Q: What does r²SCAN give for VTiZrN4 in Cmc2_1?
A: The crystallographic density Dx is 5.796 g/cc, the nearest-neighbor distance averaged over all atoms is 1.981 Å, the cell length a is 2.949 Å, the b is 9.636 Å, the c lattice constant is 9.923 Å and the mean bond length at the Ti site for 6-fold coordination is 2.062 Å.

Q: What does r²SCAN give for Hf6YLa7 in Amm2?
A: The crystallographic density Dx is 8.523 g/cc, the nearest-neighbor distance averaged over all atoms is 3.257 Å, the cell length a is 4.712 Å, the b is 4.711 Å, the c lattice constant is 37.43 Å and the mean bond length at the Y site for 12-fold coordination is 3.540 Å.

Q: What does r²SCAN give for Al9Pt3Ir3W8Mo in P1?
A: The crystallographic density Dx is 13.60 g/cc, the nearest-neighbor distance averaged over all atoms is 2.511 Å, the cell length a is 6.959 Å, the b is 6.967 Å, the c lattice constant is 8.629 Å and the mean bond length at the Mo site for 12-fold coordination is 2.821 Å.

Q: What does r²SCAN give for AlNi2TaGe2 in I4mm?
A: The crystallographic density Dx is 9.627 g/cc, the nearest-neighbor distance averaged over all atoms is 2.547 Å, the cell length a is 4.058 Å, the c lattice constant is 19.72 Å, the mean bond length at the Al site for 4-fold coordination is 2.487 Å and the mean bond length at the Ge site for 4-fold coordination is 2.510 Å.

Q: What does r²SCAN give for KNaTc2Cl12 in R-3m?
A: The crystallographic density Dx is 2.788 g/cc, the nearest-neighbor distance averaged over all atoms is 2.421 Å, the cell length a is 9.182 Å, the c lattice constant is 16.72 Å, the mean bond length at the K site for 12-fold coordination is 3.606 Å and the mean bond length at the Na site for 12-fold coordination is 3.258 Å.

Task: estimate the r²SCAN result for SiGe3C4 in Cm.
Answer: crystallographic density Dx 5.300 g/cc, nearest-neighbor distance averaged over all atoms 1.929 Å, cell length a 31.83 Å, b 3.191 Å, c lattice constant 5.525 Å and angle between the a and c axes of the conventional cell 99.99 degrees

Task: estimate the r²SCAN result for Sc8ZnCuSe2S4 in C2/m.
Answer: crystallographic density Dx 4.261 g/cc, nearest-neighbor distance averaged over all atoms 2.631 Å, cell length a 13.07 Å, b 7.365 Å, c lattice constant 7.698 Å and angle between the a and c axes of the conventional cell 125.5 degrees

Q: What does r²SCAN+rVV10 give for Ir2IBr5 in P1?
A: The crystallographic density Dx is 6.886 g/cc, the nearest-neighbor distance averaged over all atoms is 2.510 Å, the cell length a is 6.385 Å, the b is 6.456 Å, the c lattice constant is 6.458 Å and the mean bond length at the I site for 2-fold coordination is 2.619 Å.